Within PET-OMat-S (machine-learned potential), a neutral Ti vacancy (6-fold site) in Ti3Nb2Al2C3 [R-3m] (40-atom cell, from the pure elements) is found to have a formation energy of 6.54 eV.
A neutral Al-on-Sc antisite (next to 8 Al) in Sc4AgAl3 [Pmmm] (32-atom cell) was studied in DFT-HSE06, where its density of states within about 0.4 eV of the Fermi level equals 0.474 states/eV per atom.
A neutral Zn vacancy in Zr2Pd4ZnAl [P-3m1] (72-atom cell) was studied in DFT-r2SCAN, where its density of states within about 0.4 eV of the Fermi level equals 0.538 states/eV per atom.
Sc₂I₃ [C2/m] was studied in r²SCAN+D3(BJ), where its formation energy equals -1.42 eV per atom.
The Mg_Pd⁰ defect (12-fold site) in MgPd₅Ga [P4/mmm] (relative to the pure elements, supercell of 28 atoms) was studied in r²SCAN+D3(BJ), where its formation energy equals -1.34 eV.
Within DFT-r2SCAN, ThP₂S₆ [P4₂/m] is found to have a calculated smallest direct gap of 2.932 eV.
Within DFT-PBEsol, the Se_O defect in HfZr₃O [R-3m] (substitution level 1/7) is found to have a substitution energy of 4.71 eV.
Within HISS, a CdSnWO₆(100) slab [P4₂nm] (4.8 Å thick) is found to have a calculated band gap of 5.04 eV.